First-principles data

Formula & Symmetry & experimental value & Method & Result \\
\hline
rhombohedral Ac2FeCrO6 & R-3, rhombohedral & - & r2SCAN+U & net magnetic moment μ 0.00 μ_B/atom \\
NaCrTc2O6 & Cm & - & HSE06 & calculated energy band gap 2.90 eV \\
monoclinic Cs2PbHgCl6 & P2_1/m, monoclinic & - & r2SCAN+rVV10 & volume per atom 31.4 Å3/atom \\
Cs3AgSn4 & Pmmn & - & r2SCAN & E_f -0.36 eV per atom \\
triclinic MnFeO3 & P1, triclinic & - & r2SCAN & volume per atom 10.0 Å3/atom \\
vacancy-ordered double perovskite Rb2TeCl6 & Fm-3m & density = 3.144 g/cm³ (K2PtCl6 type, 298 K, under toluene, pycnometry) & PBE & mass density 2.88 g/cm3; energy relative to competing phases -72 meV/atom; E_coh per atom 2.72 eV per atom \\
monoclinic K3BSe3 & P2_1/m, monoclinic & - & r2SCAN+rVV10 & net magnetic moment μ 0.00 μ_B/atom \\
triclinic FeV2SbO8 & P1, triclinic & - & r2SCAN+U & mass density 5.44 g/cm3; energy relative to competing phases 20 meV/atom \\